Computed values

r2SCAN+rVV10 gives Ba(OH)2·H2O (space group Pmc2_1, no. 26) an electron mass within layers of 0.51 m_e, an electron density of states mass of 0.51 m_e, an effective density of conduction states at 300 K of 9.1e+18 per cm³, a distance to the next conduction band of 1.00 eV, a hole mass of 3.2 m_e and a hole mass within layers of 2.2 m_e.